Calculated properties

Calculations on the gas-phase abstraction Rh(EtCp)(CO)2 + Cl → Rh(cyclo[C(CHCH3)CHCHCHCH])(CO)2 + HCl with ωB97X-D3(BJ) yield a Hirshfeld charge q(Rh) in the first product of 0.21 e, a r(Cl–H) for the bond formed in the second product of 1.28 Å, a Mayer bond order (MBO) of the newly formed Cl–H bond in the second product of 0.99 and a Hirshfeld charge on Cl in the second product of -0.13 e.